Computed values

Crystal	Space group	Method	avg. Bader vol. (Ba) [Å³]	avg. Bader vol. (Pb) [Å³]	avg. Bader vol. (Zn) [Å³]	avg. Bader vol. (B) [Å³]	avg. Bader vol. (O) [Å³]
Ba$_{4}$Pb$_{2}$Zn$_{4}$B$_{14}$O$_{31}$	P1	r2SCAN meta-GGA	24.6	24.7	10.9	1.5	15.1